According to r2SCAN + a Boltzmann size-effect model, gamma-TiAl (space group P4/mmm) ((111) top surface, current along [1-10], single crystal with fully diffuse surfaces) (remark: not checked against measurements; its bulk resistivity comes from a calculation that missed its lab check) has a thin-film resistivity at 295 K and 5 nm thickness of 22.6 μΩ-cm, a thin-film resistivity at 295 K and 10 nm thickness of 18.4 μΩ-cm and a thin-film resistivity at 295 K and 20 nm thickness of 16.2 μΩ-cm.
According to RPBE + a Boltzmann size-effect model, VRh3 (space group Pm-3m) (averaged over orientations, single crystal with fully diffuse surfaces) (remark: not checked against measurements; its bulk resistivity comes from a calculation that missed its lab check) has a thin-film resistivity at 295 K and 5 nm thickness of 21.2 μΩ-cm, a thin-film resistivity at 295 K and 10 nm thickness of 16.7 μΩ-cm, a thin-film resistivity at 295 K and 20 nm thickness of 14.3 μΩ-cm and a thin-film resistivity at 295 K and 50 nm thickness of 12.8 μΩ-cm.
According to RPBE + a Boltzmann size-effect model, L21 Ni2TaAl ((110)-oriented single crystal, current in the (110) plane at 90° to [1-10], completely diffuse boundary scattering at the surfaces) (remark: not checked against measurements; its bulk resistivity comes from a calculation that missed its lab check; the lattice has imaginary phonons at 295 K in one or more functionals) has a thin-film resistivity at 295 K and 5 nm thickness of 70.5 μΩ-cm, a thin-film resistivity at 295 K and 10 nm thickness of 66.1 μΩ-cm and a thin-film resistivity at 295 K and 20 nm thickness of 64.0 μΩ-cm.
According to r2SCAN + a Boltzmann size-effect model, Ca2MgPd2 (space group Immm, no. 71) ((011)-oriented single crystal, current in the (011) plane at 90° to [100], completely diffuse boundary scattering at the surfaces) (remark: not checked against measurements; its bulk resistivity comes from a calculation that missed its lab check) has a thin-film resistivity at 295 K and 5 nm thickness of 25.9 μΩ-cm, a thin-film resistivity at 295 K and 10 nm thickness of 17.6 μΩ-cm and a thin-film resistivity at 295 K and 20 nm thickness of 13.0 μΩ-cm.
According to r2SCAN + a Boltzmann size-effect model, titanium tin carbide MAX phase ((10-11) surface orientation, [-12-10] transport direction, no grain boundaries, purely diffuse surface scattering) (remark: not checked against measurements; its bulk resistivity comes from a calculation that missed its lab check) has a thin-film resistivity at 295 K and 5 nm thickness of 20.8 μΩ-cm, a thin-film resistivity at 295 K and 10 nm thickness of 16.1 μΩ-cm and a thin-film resistivity at 295 K and 20 nm thickness of 13.5 μΩ-cm.
According to r2SCAN + a Boltzmann size-effect model, B2 AuZn ((110) surface orientation, [001] transport direction, no grain boundaries, purely diffuse surface scattering) (remark: not checked against measurements; its bulk resistivity comes from a calculation that missed its lab check; the phonons aren't converged; the lattice has imaginary phonons at 295 K in one or more functionals) has a thin-film resistivity at 295 K and 5 nm thickness of 17.4 μΩ-cm, a thin-film resistivity at 295 K and 10 nm thickness of 14.3 μΩ-cm and a thin-film resistivity at 295 K and 20 nm thickness of 12.5 μΩ-cm.
At the r2SCAN + a Boltzmann size-effect model level, Zr3Al (space group Pm-3m) ((001) top surface, current along [100], single crystal with fully diffuse surfaces) (remark: not checked against measurements; its bulk resistivity comes from a calculation that missed its lab check) shows a thin-film resistivity at 295 K and 5 nm thickness of 49.9 μΩ-cm, a thin-film resistivity at 295 K and 10 nm thickness of 42.7 μΩ-cm and a thin-film resistivity at 295 K and 20 nm thickness of 39.1 μΩ-cm.
At the r2SCAN + a Boltzmann size-effect model level, Li2AgAl (space group F-43m, no. 216) ((111)-oriented single crystal, current in the (111) plane at 90° to [10-1], completely diffuse boundary scattering at the surfaces) (remark: not checked against measurements; its bulk resistivity comes from a calculation that missed its lab check) shows a thin-film resistivity at 295 K and 5 nm thickness of 15.7 μΩ-cm, a thin-film resistivity at 295 K and 10 nm thickness of 11.2 μΩ-cm and a thin-film resistivity at 295 K and 20 nm thickness of 8.78 μΩ-cm.
According to r2SCAN + a Boltzmann size-effect model, Ga (space group Cmcm) ((110) top surface, current along [001], single crystal with fully diffuse surfaces) (remark: the lattice has imaginary phonons at 295 K in one or more functionals) has a thin-film resistivity at 295 K and 5 nm thickness of 11.9 μΩ-cm, a thin-film resistivity at 295 K and 10 nm thickness of 9.79 μΩ-cm and a thin-film resistivity at 295 K and 20 nm thickness of 8.69 μΩ-cm.
According to RPBE + a Boltzmann size-effect model, rock salt zirconium monophosphide (single-crystalline, specularity parameter p = 0, average over crystal orientations) (remark: not checked against measurements; its bulk resistivity comes from a calculation that missed its lab check) has a thin-film resistivity at 295 K and 5 nm thickness of 39.0 μΩ-cm, a thin-film resistivity at 295 K and 10 nm thickness of 33.9 μΩ-cm, a thin-film resistivity at 295 K and 20 nm thickness of 31.5 μΩ-cm and a thin-film resistivity at 295 K and 50 nm thickness of 30.2 μΩ-cm.
At the r2SCAN + a Boltzmann size-effect model level, D019 MoRh3 (space group P63/mmc) ((0001) top surface, current along [11-20], single crystal with fully diffuse surfaces) (remark: not checked against measurements; its bulk resistivity comes from a calculation that missed its lab check) shows a thin-film resistivity at 295 K and 5 nm thickness of 27.7 μΩ-cm, a thin-film resistivity at 295 K and 10 nm thickness of 23.9 μΩ-cm and a thin-film resistivity at 295 K and 20 nm thickness of 21.8 μΩ-cm.
At the r2SCAN + a Boltzmann size-effect model level, LiIrAl2 (space group Fm-3m, no. 225) ((111)-oriented single crystal, current in the (111) plane at 90° to [10-1], completely diffuse boundary scattering at the surfaces) (remark: not checked against measurements; its bulk resistivity comes from a calculation that missed its lab check) shows a thin-film resistivity at 295 K and 5 nm thickness of 17.6 μΩ-cm, a thin-film resistivity at 295 K and 10 nm thickness of 13.7 μΩ-cm and a thin-film resistivity at 295 K and 20 nm thickness of 11.7 μΩ-cm.
At the RPBE + a Boltzmann size-effect model level, MgZn2-type ScRu2 (single-crystalline, specularity parameter p = 0, average over crystal orientations) (remark: not checked against measurements; its bulk resistivity comes from a calculation that missed its lab check) shows a thin-film resistivity at 295 K and 5 nm thickness of 82.4 μΩ-cm, a thin-film resistivity at 295 K and 10 nm thickness of 76.0 μΩ-cm, a thin-film resistivity at 295 K and 20 nm thickness of 73.0 μΩ-cm and a thin-film resistivity at 295 K and 50 nm thickness of 71.3 μΩ-cm.
At the r2SCAN + a Boltzmann size-effect model level, ScCu2 (space group I4/mmm, no. 139) (single-crystalline, specularity parameter p = 0, average over crystal orientations) (remark: not checked against measurements; its bulk resistivity comes from a calculation that missed its lab check) shows a thin-film resistivity at 295 K and 5 nm thickness of 26.6 μΩ-cm, a thin-film resistivity at 295 K and 10 nm thickness of 19.9 μΩ-cm, a thin-film resistivity at 295 K and 20 nm thickness of 16.2 μΩ-cm and a thin-film resistivity at 295 K and 50 nm thickness of 14.0 μΩ-cm.
At the r2SCAN+SOC + a Boltzmann size-effect model level, AuCu3-type YSn3 (single-crystalline, specularity parameter p = 0, average over crystal orientations) (remark: not checked against measurements; its bulk resistivity comes from a calculation that missed its lab check; the phonons aren't converged) shows a thin-film resistivity at 295 K and 5 nm thickness of 43.0 μΩ-cm, a thin-film resistivity at 295 K and 10 nm thickness of 38.1 μΩ-cm, a thin-film resistivity at 295 K and 20 nm thickness of 35.8 μΩ-cm and a thin-film resistivity at 295 K and 50 nm thickness of 34.5 μΩ-cm.
According to r2SCAN + a Boltzmann size-effect model, L12 TiIr3 (space group Pm-3m) ((111) top surface, current in that plane and perpendicular to [10-1], single crystal with fully diffuse surfaces) (remark: not checked against measurements; its bulk resistivity comes from a calculation that missed its lab check) has a thin-film resistivity at 295 K and 5 nm thickness of 20.7 μΩ-cm, a thin-film resistivity at 295 K and 10 nm thickness of 16.7 μΩ-cm and a thin-film resistivity at 295 K and 20 nm thickness of 14.6 μΩ-cm.
At the r2SCAN + a Boltzmann size-effect model level, CrB-type zirconium monosilicide ((111)-oriented single crystal, current in the (111) plane at 90° to [1-10], completely diffuse boundary scattering at the surfaces) (remark: not checked against measurements; its bulk resistivity comes from a calculation that missed its lab check) shows a thin-film resistivity at 295 K and 5 nm thickness of 29.5 μΩ-cm, a thin-film resistivity at 295 K and 10 nm thickness of 21.6 μΩ-cm and a thin-film resistivity at 295 K and 20 nm thickness of 17.2 μΩ-cm.
At the r2SCAN + a Boltzmann size-effect model level, MgNiGe (space group Pnma) ((011) top surface, current along [100], single crystal with fully diffuse surfaces) (remark: not checked against measurements; its bulk resistivity comes from a calculation that missed its lab check) shows a thin-film resistivity at 295 K and 5 nm thickness of 60.0 μΩ-cm, a thin-film resistivity at 295 K and 10 nm thickness of 45.6 μΩ-cm and a thin-film resistivity at 295 K and 20 nm thickness of 37.9 μΩ-cm.
At the r2SCAN + a Boltzmann size-effect model level, V2B3 (space group Cmcm) ((101) top surface, current along [10-1], single crystal with fully diffuse surfaces) (remark: not checked against measurements; its bulk resistivity comes from a calculation that missed its lab check) shows a thin-film resistivity at 295 K and 5 nm thickness of 18.5 μΩ-cm, a thin-film resistivity at 295 K and 10 nm thickness of 15.1 μΩ-cm and a thin-film resistivity at 295 K and 20 nm thickness of 13.3 μΩ-cm.
At the r2SCAN + a Boltzmann size-effect model level, CuAuSn (space group I4/mmm, no. 139) ((101)-oriented single crystal, current in the (101) plane at 90° to [010], completely diffuse boundary scattering at the surfaces) (remark: not checked against measurements; its bulk resistivity comes from a calculation that missed its lab check) shows a thin-film resistivity at 295 K and 5 nm thickness of 32.0 μΩ-cm, a thin-film resistivity at 295 K and 10 nm thickness of 23.3 μΩ-cm and a thin-film resistivity at 295 K and 20 nm thickness of 18.9 μΩ-cm.
At the r2SCAN + a Boltzmann size-effect model level, LaPd (space group Cmcm, no. 63) ((001) surface orientation, [100] transport direction, no grain boundaries, purely diffuse surface scattering) (remark: not checked against measurements; its bulk resistivity comes from a calculation that missed its lab check) shows a thin-film resistivity at 295 K and 5 nm thickness of 33.8 μΩ-cm, a thin-film resistivity at 295 K and 10 nm thickness of 28.5 μΩ-cm and a thin-film resistivity at 295 K and 20 nm thickness of 25.8 μΩ-cm.
According to r2SCAN + a Boltzmann size-effect model, L12 ScPd3 (space group Pm-3m, no. 221) ((111) surface orientation, [10-1] transport direction, no grain boundaries, purely diffuse surface scattering) (remark: not checked against measurements; its bulk resistivity comes from a calculation that missed its lab check) has a thin-film resistivity at 295 K and 5 nm thickness of 30.7 μΩ-cm, a thin-film resistivity at 295 K and 10 nm thickness of 21.7 μΩ-cm and a thin-film resistivity at 295 K and 20 nm thickness of 16.5 μΩ-cm.
According to r2SCAN + a Boltzmann size-effect model, LiCu2Ge (space group Fm-3m) ((001) top surface, current in that plane and perpendicular to [110], single crystal with fully diffuse surfaces) (remark: not checked against measurements; its bulk resistivity comes from a calculation that missed its lab check) has a thin-film resistivity at 295 K and 5 nm thickness of 17.3 μΩ-cm, a thin-film resistivity at 295 K and 10 nm thickness of 12.7 μΩ-cm and a thin-film resistivity at 295 K and 20 nm thickness of 9.92 μΩ-cm.
At the PBEsol + a Boltzmann size-effect model level, Cu3Al (space group Pmmn, no. 59) (orientation-averaged, single crystal, fully diffuse surfaces, a < b) (remark: not checked against measurements; its bulk resistivity comes from a calculation that missed its lab check) shows a thin-film resistivity at 295 K and 5 nm thickness of 11.7 μΩ-cm, a thin-film resistivity at 295 K and 10 nm thickness of 8.39 μΩ-cm, a thin-film resistivity at 295 K and 20 nm thickness of 6.52 μΩ-cm and a thin-film resistivity at 295 K and 50 nm thickness of 5.32 μΩ-cm.